Task: estimate the r²SCAN+rVV10 result for In2GaAlS6 in R3 (R3 order with 12% unlike pairs) (remark: doubtful: it includes the strain energy of another functional's geometry).
Answer: energy relative to the R3 ordering with 75% unlike pairs 0.842 meV/atom